DFT results

| formula | functional | surface energy [J/m²] |
|---|---|---|
| CrB-type RhTh(111) | r²SCAN | 1.20 |